## orthorhombic Hf4SiC2 (space group #63)
DFT-r2SCAN results
density: 11.79 g/cm³
energy above competing phases: 67 meV/atom
cohesive energy: 7.42 eV/atom
states at Fermi level: 0.33 per eV per atom

## orthorhombic HfNb3 (space group #71)
DFT-r2SCAN results
density: 10.01 g/cm³
energy above competing phases: 45 meV/atom
cohesive energy: 6.37 eV/atom
states at Fermi level: 1.42 per eV per atom